{"compound": "BaClKSe", "space_group": "P4/mmm", "method": "rMS-RPBEl", "electron effective mass [m_e]": 0.51}
{"compound": "C2CaN2SSe", "space_group": "P-1", "method": "optB88-vdW", "electron effective mass [m_e]": 1.06}
{"compound": "Cd5STe2Se2", "space_group": "P1", "method": "r2SCAN", "electron effective mass [m_e]": 0.10}
{"compound": "ClF2Rb", "space_group": "C2/m", "method": "r2SCAN", "electron effective mass [m_e]": 1.59}
{"compound": "BeCd2SSe2", "space_group": "P3m1", "method": "LAK", "electron effective mass [m_e]": 0.19}
{"compound": "KLaRbSTe3Y", "space_group": "Pm", "method": "r2SCAN", "remark": "doubtful", "electron effective mass [m_e]": 0.55}
{"compound": "NaCaP", "space_group": "P4/nmm", "method": "PBEsol", "electron effective mass [m_e]": 0.25}
{"compound": "CsCd4P3", "space_group": "P4/mmm", "method": "PBEsol", "electron effective mass [m_e]": 0.25}